r2SCAN, for its lowest face run on tetragonal ZrMoN (P4/nmm, no. 129) finished: surface formation energy per unit area = 1.48 J/m², work function Φ = 2.80 eV
r2SCAN+U, for its lowest face run on cubic MgMo2O4 (Fd-3m, no. 227) finished: surface formation energy per unit area = 1.68 J/m², surface ionization energy = 4.00 eV